Calculated properties

At the r2SCAN level, Ga3PTe3 (Pc, no. 7) shows a bulk modulus B_0 of 45 GPa.

At the r2SCAN+rVV10 with the gap of HSE06, with independent particles level, γ-AgI shows a film extinction coefficient at 193 nm of 1.27 and a film n at 193 nm of 2.81.

At the r2SCAN level, a (103) slab of MnB4 (P4_2/nmc, no. 137) shows a surface energy γ of 0.27 J m-2.

At the Boltzmann equation in the hybrid HSE06 level, K6MgCl8 (P6_3/mmc, no. 194) shows a HSE06 mean relative line width of the phonon modes at 300 K from the Peierls-Boltzmann equation of 5.96 %.